formula & symmetry & system & method & CBM depth below vacuum [eV] \\
\hline
Fe2Se3S & Pm & (001) surface, ending in S over Fe, from the bulk band edges & r²SCAN & 4.3 \\